DFT results

Task: estimate the r²SCAN result for tetragonal YAgSb2 (#129).
Answer: surface energy of the lowest termination of the easiest face 0.64 J/m²

Task: estimate the r²SCAN result for orthorhombic Ti3AlO (#63).
Answer: surface energy of the lowest termination of the easiest face 1.81 J/m² and work function of the lowest termination of the easiest face 3.55 eV

Task: estimate the r²SCAN result for orthorhombic HfNb2C2 (#71).
Answer: surface energy of the lowest termination of the easiest face 2.19 J/m² and work function of the lowest termination of the easiest face 3.85 eV

Q: What does r2SCAN+rVV10 give for hexagonal Th5Bi3 (#193)?
A: The surface energy of the lowest termination of the easiest face is 1.02 J/m².

Q: What does r²SCAN give for orthorhombic SrCu5Al7 (#44)?
A: The surface energy of the lowest termination of the easiest face is 0.88 J/m² and the work function of the lowest termination of the easiest face is 3.63 eV.

Q: What does r2SCAN+rVV10 give for cubic ordered Hf0.75Zr0.25C (#221)?
A: The surface energy of the lowest termination of the easiest face is 2.05 J/m² and the work function of the lowest termination of the easiest face is 4.10 eV.

Q: What does r²SCAN give for orthorhombic Sr2CuSn6 (#38)?
A: The surface energy of the lowest termination of the easiest face is 0.63 J/m².

Task: estimate the r²SCAN result for orthorhombic Ba4Cu2Si21 (#40).
Answer: surface energy of the lowest termination of the easiest face 0.68 J/m²

Task: estimate the LDA result for rock-salt TaC (Fm-3m).
Answer: surface energy of the lowest termination of the easiest face 1.90 J/m² and work function of the lowest termination of the easiest face 3.95 eV

Task: estimate the r²SCAN result for orthorhombic GdYAl (#62).
Answer: surface energy of the lowest termination of the easiest face 1.05 J/m² and work function of the lowest termination of the easiest face 3.10 eV

Task: estimate the r²SCAN result for trigonal Zr9C2N4 (#165).
Answer: surface energy of the lowest termination of the easiest face 2.00 J/m² and work function of the lowest termination of the easiest face 3.07 eV

Q: What does r2SCAN+rVV10 give for ZrMnGe (Pnma)?
A: The surface energy of the lowest termination of the easiest face is 2.00 J/m².